*CH3 + *O → *CH2 + *OH on Ru(10-15)
functional: r2SCAN+rVV10//rev-vdW-DF2
remark: not checked against measurements
energy of reaction with all species adsorbed separately: 0.24 eV

reaction Mo(EtCp)* + O* → Mo(cyclo[C(CHCH3)CHCHCHCH])* + OH* on Mo(110)
functional: r2SCAN+rVV10//rev-vdW-DF2
remark: this method puts whole depositions too far uphill
energy of reaction with all species adsorbed separately: 0.41 eV